Computed values

When the gas-phase ligand exchange Rh(CH2CHCHCH2)Cp + AlH3 → RhH(CH2CHCHCH2) + AlH2Cp is calculated with PBE0-D3(BJ)//ωB97X-D3(BJ) (remark: not checked against measurements), the ΔH of reaction at 298 K is 150.6 kJ/mol.
We ran DFT (PBEsol) on the bcc Mo Σ11 (332)[1-10] symmetric tilt grain boundary containing Ti (one solute atom per 0.93 nm²) (remark: only its sign in r2SCAN was checked against measurements) and found that its Rice-Wang ΔW<sub>sep</sub> per solute, most favorable free-surface site on either side of the fracture (< 0 embrittling) is -0.36 eV.
When surface decomposition of SiBrCl<sub>3</sub>* to SiCl<sub>3</sub>* + Br* on the Si termination of Mo<sub>5</sub>Si<sub>3</sub>(110) is calculated with rev-vdW-DF2 (remark: this method missed its lab check; DFT didn't follow the whole path), the barrier height from the adsorbed reactant to the transition state is 0.35 eV and the transition-state energy relative to the gas-phase reactant is -0.08 eV.
We ran optB88-vdW//rev-vdW-DF2 on cyclo[C(CH<sub>2</sub>CH<sub>3</sub>)CH<sub>2</sub>CH<sub>2</sub>CH<sub>2</sub>CH]* → cyclo[C(CH<sub>2</sub>CH<sub>3</sub>)CH<sub>2</sub>CH<sub>2</sub>CHCH]* + H* on Ni-terminated δ-Ni<sub>2</sub>Si(100) (axes b < a < c) (remark: the same calculation in rev-vdW-DF2 missed its lab check) and found that its barrier height from the adsorbed reactant to the transition state is 0.94 eV and its transition-state energy relative to the gas-phase reactant is -0.71 eV.
We ran harmonic transition-state theory on rev-vdW-DF2 on the reaction SiBr3CH3* → SiBr3* + CH3* on Si-terminated C54-TiSi2(111) (remark: this method missed its lab check on barriers) and found that its log10 k<sub>fwd</sub> (s⁻¹) at 200 °C is -6.8, its log10 k<sub>fwd</sub> (s⁻¹) at 300 °C is -3.2, its log10 k<sub>fwd</sub> (s⁻¹) at 400 °C is -0.7, its log10 of the reverse rate constant in s⁻¹ at 300 °C, per site at unit coverages is -6.7 and its log10 of the fraction of gas-phase collisions with the surface that lead to reaction at 300 °C is -16.4.
We ran r2SCAN+rVV10//rev-vdW-DF2 on SiCH3 adsorbed on Si-terminated TiSi(210) (axes b < c < a) (remark: the same calculation in rev-vdW-DF2 missed its lab check) and found that its formation energy taking CH<sub>4</sub>(g), SiH<sub>4</sub>(g) and H<sub>2</sub>(g) as reference states is 0.29 eV.
We ran DFT (r2SCAN) on a Zn atom (bonded to 4 O; 3.43 Å from the defect) at interstitial H (charge +1; as a hydroxyl; nearest metals Ga at 2.5 Å, Ga at 2.6 Å, In at 2.6 Å, Ga at 2.9 Å and Zn at 3.1 Å) in amorphous InGaZnO<sub>4</sub> (remark: not checked against measurements; a learned potential made the glass; without the cell's charged background, about 0.2 eV higher per unit of positive charge; with the core hole its sign may differ) and found that its initial-state chemical shift of the Zn 1s binding energy from its mean in the defect-free film is 0.06 eV and its initial-state ΔBE(Zn 1s) vs. the same atom without the defect is 0.16 eV.
We ran ωB97M-V/SMD//B3LYP-D4 on the first transition state in the aqueous cleavage of the Hf-N bond of Hf(OH)3-NH2 (a cluster model of the oxidised surface of a nitride of Hf) by HF (3 further explicit waters, etchant at 1 mol/L, a path on which the metal first binds the new group; at this point: Hf-F forms) and found that its Hf-N Wiberg bond order (bond to the leaving group) is 0.35, its IAO net charge q(Hf) of the central atom is 1.73 e, its leaving-nitrogen IAO charge is -0.80 e and its Wiberg index for the partially formed Hf-F bond is 0.12.
We ran r2SCAN+rVV10 on Gd-substituted polar orthorhombic ZrO<sub>2</sub> with Gd on 6.25% of cation sites and 1.56% of the O sites vacant to compensate it ((001) film at +2% biaxial strain, one quasi-random Zr30Gd2O63 cell, uniform polarization reversal through the tetragonal structure) (remark: the tetragonal structure is no minimum here, so the path may pass by others) and found that its mean anion travel with respect to the cation sublattice is 0.483 Å and its effective charge per anion over the polarization reversal path is -1.90 e.
We ran PBE0-D3(BJ)//ωB97X-D3(BJ) on the unimolecular gas-phase decomposition of Mo(CO)2(PF3) to Mo(CO)2 + PF3 (remark: not checked against measurements; a ground state's spin is unsure) and found that its BDE(0 K) is 2.49 eV.
We ran r2SCAN-D4//PBE0-D3(BJ) on the gas-phase reaction AlH(CH3)Cl → Al(CH3)Cl + H (remark: not checked against measurements) and found that its molar reaction enthalpy at 298 K is 335.2 kJ/mol.
We ran HSE06-D3(BJ)//r2SCAN+rVV10 on (1,3-cyclohexadiene)(p-cymene)ruthenium adsorbed on H-terminated Si(100)-(2×1), one H per surface dimer atom (1.18 nm² cell) (remark: not checked against measurements; crowded by its periodic images) and found that its molecular adsorption energy (negative if bound) is -0.92 eV.
We ran rev-vdW-DF2 on the reaction Rh(cod)(Cp)* → Rh(cyclo[CCHCHCHCH])(cod)* + H* on Rh(111) precovered with 1.3 (Cp) per nm² (1.57 nm² cell, cod: 1,5-cyclooctadiene) (remark: this method missed its lab check on clean surfaces' barriers) and found that its barrier height from the adsorbed reactant to the transition state is 0.31 eV and its change in transition-state energy from the clean surface, with both energies relative to the gas is 0.16 eV.
When the gas-phase ion-pair formation e⁻ + Mo(allyl)(CO) → Mo(CO)⁺ + allyl⁻ + e⁻ is calculated with r2SCAN-D4//ωB97X-D3(BJ) (remark: not checked against measurements; a ground state's spin is unsure), the thermochemical threshold at 0 K is 9.09 eV.
When an O atom (bonded to 4 In; 2.93 Å from the defect) at an O vacancy holding one H (charge +1; as H on metal; the missing O was bonded to 3 In and 1 Zn; nearest metals In at 2.0 Å, In at 2.2 Å, Zn at 2.2 Å, In at 2.7 Å and In at 3.5 Å) in amorphous In-Ga-Zn oxide (In:Ga:Zn = 5:1:3) is calculated with LAK on r2SCAN geometries (remark: such values missed their lab check; a learned potential made the glass), the ¹⁷O quadrupolar coupling constant C_Q is 2.96 MHz.
We ran hybrid DFT (HSE06) on hydrogen interstitial (H_i) in a-In-Ga-Zn-O with In:Ga:Zn = 1:2:1 (171-atom sample no. 1) (remark: a learned potential made the glass; the activation energy is too high, to judge by measurements) and found that its long-range E<sub>m</sub> from the lowest-energy site in the +1 charge state is 1.36 eV.
When the second intermediate in the aqueous cleavage of the Si-Si bond of Si(OH)3-SiH3 (a cluster model of silicon) by water (helped by F⁻) (3 further explicit waters, etchant at 1 mol/L, associative path; at this point: with the bond broken and a new group on the center) is calculated with B3LYP-D4/C-PCM, the internuclear distance of the scissile Si–Si bond to the leaving group is 4.587 Å.
We ran DFT (r2SCAN) on cleavage through a sheet of Y on Cu sites in the (111) plane of copper (Cu) (#225) (4.52 Y per nm² or 1 per 4 primitive cells of the plane, neutral cell, cut between atomic planes 2.06 Å apart, with Y in the crystal before cleaving) and found that its net Bader charge of yttrium is 1.60 e, its shortest Y-Cu interatomic distance is 2.499 Å and its sheet-normal dilatation is 1.10 Å.
We ran DFT (r2SCAN) on an O atom (bonded to 4 In; 3.31 Å from the defect) at interstitial H (charge -1; as a hydroxyl; nearest metals In at 2.3 Å, In at 2.6 Å, In at 2.7 Å, In at 2.8 Å and In at 3.0 Å) in amorphous In<sub>2</sub>O<sub>3</sub> (remark: not checked against measurements; a learned potential made the glass; it may ionize in a larger cell; metals trap two of the electrons, and in HSE06 such forms are almost never as stable as charge +1; includes a lasting rearrangement of the glass; without the cell's charged background, about 0.2 eV higher per unit of positive charge; with the core hole its sign may differ) and found that its initial-state chemical shift of the O 1s binding energy from its mean in the defect-free film is 0.27 eV and its initial-state ΔBE(O 1s) vs. the same atom without the defect is 0.12 eV.
We ran r2SCAN ΔSCF on r2SCAN+rVV10 geometries on a Sn atom (bonded to 4 N, and to O of the surface) of intact adsorbed Sn(NMe2)4 on am-HfO<sub>2</sub> with a surface OH concentration of 6.7 per nm² (coverage 0.84 per nm²) (remark: not checked against measurements; one small patch, and a learned potential made the glass; at best metastable, as a reacted form is lower; a bond of the surface opens) and found that its core-level Sn 3d5/2 binding-energy shift (relative to Sn bonded to 4 N in gaseous Sn(NMe2)4) is -0.41 eV, its initial-state part of the Sn 3d5/2 shift (relative to Sn bonded to 4 N in gaseous Sn(NMe2)4) is 0.42 eV and its final-state (screening) part of the Sn 3d5/2 shift (relative to Sn bonded to 4 N in gaseous Sn(NMe2)4) is -0.83 eV.
When Si-terminated PtSi(011) bearing a CH<sub>2</sub>CHCH<sub>2</sub> adlayer (axes b < a < c) (1.58 nm² cell) is calculated with RPBE//rev-vdW-DF2 (remark: not checked against measurements; the surface itself rearranges), the average formation energy per adsorbate at a coverage of 7.6 nm⁻², relative to gas-phase CH<sub>4</sub> and H<sub>2</sub> is 4.07 eV.
We ran r2SCAN + T-matrix and Boltzmann transport on the hydrogen interstitial (H<sub>i</sub>) in α-gallium mononitride (charge -1, no free-carrier scattering, 1e20 defects/cm³, 300 K, relaxation-time approximation) (remark: this method missed its lab check on dopants that give free carriers; the defect's scattering is probably a little low) and found that its phonon frequency at 50% thermal conductivity accumulation is 2.5 THz and its phonon mean-free-path threshold below which 50% of heat conduction occurs is 540 nm.
We ran ωB97M-V//ωB97X-D3(BJ) on the TaClBr<sub>2</sub> + Cl channel of gas-phase TaCl<sub>2</sub>Br<sub>2</sub> dissociation (remark: not checked against measurements; a ground state's spin is unsure) and found that its BDE(0 K) is 4.45 eV.
When CH<sub>3</sub>N(C)CH<sub>2</sub>CCH<sub>2</sub>(ads) → CH<sub>3</sub>N(C)CH<sub>2</sub>CCH(ads) + H(ads) on the Ni(111) surface is calculated with RPBE//rev-vdW-DF2 (remark: not checked against measurements), the surface reaction energy ΔE, each adsorbate in its own cell is -0.68 eV.
We ran DFT (r2SCAN) on a Ga atom (neighbours O at 1.82, 1.87 and 1.90 Å; nearest metal Ga at 3.11 Å; 1.67 Å from the defect) with the most spin in its sphere at an O vacancy (charge +1; the missing O was bonded to 1 In and 2 Ga; nearest metals Ga at 1.7 Å, In at 2.1 Å, Ga at 2.5 Å, In at 3.1 Å and Ga at 3.6 Å) in amorphous ternary oxide containing indium and gallium in a mole ratio of 1 to 2 (remark: a learned potential made the glass; this form is never the stable one in HSE06) and found that its s-projected atomic spin population (PAW sphere) is 0.072 electrons, its n<sub>p</sub>↑ − n<sub>p</sub>↓ within the atomic PAW sphere is 0.087 electrons and its on-site d spin population (PAW sphere) is 0.008 electrons.
When the reaction N-H* + Hf(MeCp)2Me(OMe) → N-Hf(MeCp)2Me* + MeOH (Hf(MeCp)2Me(OMe) = methoxo(methyl)bis(methylcyclopentadienyl)hafnium) at a full inhibitor layer of acetylacetone (enol) (bound by Hacac + NH2* → C5H7O2* + NH3; 3.4 per nm²), less one molecule per cell, on amorphous Si<sub>3</sub>N<sub>4</sub> film surface with NH<sub>2</sub> and NH site densities of 4.3 and 4.3 nm⁻², respectively (1.16 nm² cell) is calculated with optB88-vdW//r2SCAN+rVV10 (remark: not checked against measurements; a higher saddle may lie on the way; a spectator ligand has slipped on or left its metal; its edge-sharing tetrahedra may be unusually reactive; one patch of a glass that a learned potential made; the slab has a lower form), the TS energy relative to separated reactants is 2.18 eV, the activation energy E<sub>a</sub> referenced to the adsorbed state is 3.38 eV and the shift of the transition-state energy by the inhibitor, inhibited less uninhibited surface, each at its best site is 2.41 eV.
When the band of the skeletal bend at Mo bonded to C, Cl and two O (mixed with the Mo-Cl stretch of Cl bonded to Mo; one mode per cell) at the reacting site after the step C-H* + MoO2Cl2 → C-MoO2Cl* + HCl on hydrogen-terminated diamond (111) surface with one H on each surface C (0.9 nm² cell) is calculated with DFT (PBEsol) (remark: not checked against measurements; the product may have lower forms; less sure, as it couples to atoms that were held; rough, from few k-points), the in-plane IR intensity per cell (x + y) is 0.3 km/mol.
When 1T-HfSe<sub>2</sub> (monolayer, free-standing), defect: O adatom is calculated with r2SCAN+rVV10 (remark: the same atoms are lower as another defect; not checked against measurements), the uncharged-defect formation energy (μ from O<sub>2</sub> gas) is -0.80 eV.
When H migration by the interstitial mechanism in HfZrO4 (Pc) (an ordered alloy, path: the lowest for long-range travel within one plane, charge +1) is calculated with hybrid DFT (HSE06) (remark: not checked against measurements), the diffusion energy barrier is 0.86 eV.
We ran HSE06 on r2SCAN geometries on an H atom (neighbours Zn at 1.69 Å (which has 3 O), In at 1.87 Å (5 O); nearest O at 2.41 and 2.51 Å) at interstitial H (charge -1; as H on metal; nearest metals Zn at 1.7 Å, In at 1.9 Å, Zn at 2.6 Å, Zn at 2.8 Å and Zn at 3.2 Å) in amorphous ternary oxide containing indium and zinc in a mole ratio of 1 to 3 (remark: such values missed their lab check, which had only other elements; a learned potential made the glass; usually not the lowest form at this charge) and found that its ²H quadrupole coupling C_Q (eQV_zz/h) is 0.062 MHz and its quadrupolar asymmetry is 0.38.
We ran LC-ωPBE-D3(BJ)/SMD//B3LYP-D4 on the splitting of the Si–N linkage of Si(OSiH<sub>3</sub>)(NH<sub>2</sub>)<sub>2</sub>-NHSiH<sub>3</sub> (a molecular model of silicon oxynitride) by a molecule of H<sub>3</sub>PO<sub>4</sub> in aqueous media (3 further explicit waters, etchant at 1 mol/L, an alternative to the lowest path found, associative path) (remark: this method missed its lab check; rough, as a constrained structure stands in for a saddle; ωB97M-V's Si-N barriers are far below those from measured etch rates) and found that its ΔG‡ at 25 °C (maximum rise in G from the reactants or any prior minimum) is 62.8 kJ/mol.
When the acid dissociation [BF<sub>2</sub>(OH)(H<sub>2</sub>O)] ⇌ [BF<sub>2</sub>(OH)<sub>2</sub>]⁻ + H⁺ in water is calculated with LC-ωPBE-D3(BJ)/SMD//B3LYP-D4 with no outer waters and a literature proton hydration energy (remark: the same calculation in ωB97M-V/SMD missed its lab check; the method's mean absolute error on like measurements is 4.1 log units), the pKa value at 25 °C is 0.0.